Calculated properties

Ba₂ZnSi₂O₇ in C2/c, structure relaxed with r2SCAN+D4 by r2SCAN (remark: of the electrons alone, at long wavelengths) -> index of refraction 1.73, birefringence Δn 0.0236